CH₂C(O)CHC(CH₂)O on the (0001) surface of ruthenium | RPBE//rev-vdW-DF2 (remark: the same calculation in rev-vdW-DF2 missed its lab check) | formation energy (gas-phase references: CH₄, H₂O, H₂): 6.32 eV
O_i in amorphous InGaZnO₄ with a low mass density of 5.24 g/cm³, at a site where it rests at charge 0 as a peroxide ion, with O bonded to Zn at 2.11 Å, In at 2.21 Å, and O bonded to Ga at 1.90 Å, In at 2.25 Å, Fermi level at the conduction band minimum, against ½O2 | DFT (r2SCAN) (remark: a learned potential made the glass; not checked against measurements, and a related check on crystals missed; a single hole may be bound too weakly; one site in one model) | E^f (q = -1): -0.04 eV